Calculated properties

Within r²SCAN, MnNaHO [Cc, monoclinic] is found to have a maximum local magnetic moment of 3.59 μB, a μ_0M of 0.00 T and an energy advantage of parallel spin alignment over the best alternative arrangement of -211.8 meV per magnetic atom.
AlInK2Se4 [I-4, tetragonal] was studied in HSE, where its theoretical band gap equals 2.89 eV.